First-principles data

With HSE12s, we obtain for a (110) slab of Zn4AgLa5 (P4/mmm) (7.9 Å film) (remark: doubtful: the cells may differ in a second way, such as a distortion that only some of them made, so their differences needn't come from the stated change) a work function of 3.10 eV. With MS-PBEl, we obtain for a (010) slab of Al2AuTi3 (Cmmm) (17.6 Å film) a work function of 4.01 eV.